CuCdGaS3 (Cm), Mg on Cu's site / r2SCAN with HSE06 band edges / charge-state transition level (+1/0) referenced to the VBM 1.39 eV / charge-state transition level (+1/0) under the CBM 0.02 eV
BaMg3(CO3)4 (R32), O vacancy, site 18f at 0.01 0.22 0.2 / DD-RSH-CAM (remark: further charges may be stable) / charge-state transition level (+2/0) referenced to the VBM 4.76 eV / charge-state transition level (+2/0) under the CBM 5.06 eV / charge-state transition level (0/-1) referenced to the VBM 7.63 eV / charge-state transition level (0/-1) under the CBM 2.19 eV